First-principles data

Compound  Space group  Case  Method  Remark  Result
hexagonal gallium nitride  -  N_i, net spin 2 μB at charge +1 and 1 μB at charge 0  DD-r2SCAN  such values missed their lab check  vertical luminescence energy for conduction-band electron capture, initial defect charge +1 0.53 eV; vertical absorption energy for exciting an electron from the defect at charge 0 to the conduction band 2.46 eV; vertical transition energy for radiative hole capture, initial charge state 0 1.23 eV; vertical valence-band-to-defect transition energy, initial charge +1 3.16 eV
monoclinic hafnium oxide  P21/c, monoclinic  Na_Hf, net spin 1 μB at charge -2 and 0 μB at charge -3  HISS  one charge is never the lowest (negative U); such values missed their lab check  vertical luminescence energy for conduction-band electron capture, initial defect charge -2 2.89 eV; vertical absorption energy for exciting an electron from the defect at charge -3 to the conduction band 6.18 eV
diamond cubic silicon  Fd-3m, cubic  nearest-neighbor Li_i–Zn_Si pair, net spin 1 μB at charge 0 and 0 μB at charge -1  DD-r2SCAN  such values missed their lab check  vertical luminescence energy for conduction-band electron capture, initial defect charge 0 0.80 eV; vertical valence-band-to-defect transition energy, initial charge 0 0.35 eV
zinc-blende InP  F-43m  Fe on In's site, net spin 5 μB at charge 0 and 4 μB at charge -1  r2SCAN  this level is far from its measurements; such energies were too low in their lab check  vertical luminescence energy for conduction-band electron capture, initial defect charge 0 0.23 eV; vertical absorption energy for exciting an electron from the defect at charge -1 to the conduction band 0.41 eV; vertical transition energy for radiative hole capture, initial charge state -1 0.62 eV; vertical valence-band-to-defect transition energy, initial charge 0 0.80 eV
beta-silicon nitride  -  Fe_i, net spin 3 μB at charge +1 and 2 μB at charge 0  r2SCAN  such energies were too low in their lab check  vertical luminescence energy for conduction-band electron capture, initial defect charge +1 0.88 eV; vertical absorption energy for exciting an electron from the defect at charge 0 to the conduction band 1.87 eV; vertical transition energy for radiative hole capture, initial charge state 0 3.11 eV; vertical valence-band-to-defect transition energy, initial charge +1 4.11 eV
4H-SiC  P63mc  Cl on C's site next to a vacancy of C, on the hexagonal site of C and the hexagonal site of C, net spin 1 μB at charge +2 and 0 μB at charge +1, in a metastable form at charge +2  HSE06  such energies were too low in their lab check  vertical luminescence energy for conduction-band electron capture, initial defect charge +2 1.31 eV; vertical absorption energy for exciting an electron from the defect at charge +1 to the conduction band 2.31 eV; vertical transition energy for radiative hole capture, initial charge state +1 0.83 eV; vertical valence-band-to-defect transition energy, initial charge +2 1.83 eV
IGZO  P2/m, monoclinic  Co_Ga, with its cations ordered, net spin 3 μB at charge +1 and 4 μB at charge 0  HSE06  the spin is unsure; such energies were too low in their lab check  vertical luminescence energy for conduction-band electron capture, initial defect charge +1 1.56 eV; vertical valence-band-to-defect transition energy, initial charge +1 1.46 eV
alpha-quartz SiO2  P3221  C on Si's site, net spin 1 μB at charge +1 and 0 μB at charge 0  r2SCAN  such energies were too low in their lab check  vertical luminescence energy for conduction-band electron capture, initial defect charge +1 3.85 eV; vertical valence-band-to-defect transition energy, initial charge +1 2.75 eV
monoclinic gallium oxide  -  V_Ga, on the Ga site with 4 O neighbours at a mean 1.84 Å, net spin 2 μB at charge -1 and 1 μB at charge -2, in a metastable form at charge -1  HSE06  one charge is never the lowest (negative U); such energies were too low in their lab check  vertical luminescence energy for conduction-band electron capture, initial defect charge -1 1.30 eV; vertical absorption energy for exciting an electron from the defect at charge -2 to the conduction band 3.74 eV
alpha-alumina  R-3c, rhombohedral  P_O, net spin 0 μB at charge +5 and 1 μB at charge +4  HSE06  it has rearranged away from the named sites; an unsure charge correction; such energies were too low in their lab check  vertical luminescence energy for conduction-band electron capture, initial defect charge +5 4.61 eV; vertical absorption energy for exciting an electron from the defect at charge +4 to the conduction band 7.29 eV; vertical transition energy for radiative hole capture, initial charge state +4 0.83 eV; vertical valence-band-to-defect transition energy, initial charge +5 3.50 eV
monoclinic ZrO2  P21/c  In on Zr's site, net spin 1 μB at charge 0 and 0 μB at charge -1  DD-r2SCAN  the same atoms are lower as another defect; such values missed their lab check  vertical luminescence energy for conduction-band electron capture, initial defect charge 0 3.53 eV